DFT results

We ran PBE+D3 on Mg3ZnO4 in Cmmm and found that its energy relative to the Pmmm structure is 0.01 meV/atom.